zinc-blende aluminum phosphide (space group F-43m, no. 216) was studied in GGA-PBE, where its electron effective mass equals 0.32 m_e.
BiSbSnTe4 (space group R3m, no. 160) was studied in r2SCAN meta-GGA, where its electron effective mass equals 0.15 m_e.
TiSi3O8 (space group Immm) was studied in GGA-PBEsol, where its electron effective mass equals 1.47 m_e.
Within r2SCAN meta-GGA, AlGaLa2O6 (space group R-3, no. 148) is found to have an electron effective mass of 1.35 m_e.
Cd2Zn6S6TeSe (space group Pm) was studied in GLLB-SC, where its electron effective mass equals 0.18 m_e.
ordered Cs0.5Rb0.5O (space group Imm2, no. 44) was studied in GGA-PBEsol, where its electron effective mass equals 0.60 m_e.
A freestanding sheet of Mo2S6W (space group Cm, no. 8) (1-layer slab) was studied in PBE+D3(BJ), where its electron effective mass equals 0.43 m_e.
Within PBE+D3(BJ), Mo2Se6W (space group Cm, no. 8) (remark: doubtful) is found to have an electron effective mass of 0.54 m_e.